DFT results

crystal  symmetry  method  remark  alloy formation enthalpy from the I422 parent compounds FeCoSn4 and FeCoSi4 [meV per atom]
FeCoSn2Si2  C2  PET-OMat-S (machine-learned potential)  doubtful: the cell and its end members may not have kept one structure  159.8